According to r2SCAN, SrPdIn$_{2}$Ge (space group I4mm, No. 107) has an imaginary part of the interband dielectric function at 3 eV of 12 and an imaginary part of the interband dielectric function at 5 eV of 5.7.
According to r2SCAN+U, Cs$_{2}$LiCeF$_{6}$ (space group Fm-3m, No. 225) has an E$_{f}$ of -3.56 eV atom⁻¹.
According to r2SCAN, Ti$_{3}$Si$_{4}$ (space group Cmcm, No. 63) has an unscreened Drude plasma energy of 2.89 eV, an unscreened plasma energy (minimum over polarisation directions) of 2.19 eV, an energy of the lowest-lying plasmon of 19.09 eV, a solar absorptance of an opaque sample of 44 %, a T$_{lum}$ (film thickness 10 nm) of 23 % and an energy width ΔE of the hyperbolic window of 0.00 eV.
At the r2SCAN level, CuInTiSe$_{3}$ (space group P2$_{1}$/m, No. 11) shows a volume of 22.5 Å^3/atom.